{"compound": "monoclinic hafnium oxide", "space_group": "P2₁/c", "system": "As_O defect, 3-coordinate O site, mean O–Hf bond length 2.08 Å, spin-only moments 0 μB (charge +7) and 1 μB (charge +6)", "method": "DD-r2SCAN", "remark": "it has rearranged away from the named sites; one charge is never the lowest (negative U); an unsure charge correction", "configuration-coordinate difference ΔQ between the q = +7 and q = +6 equilibrium geometries [amu^½ Å]": 6.52, "maximum atomic displacement between charge states +7 and +6 [angstrom]": 0.61}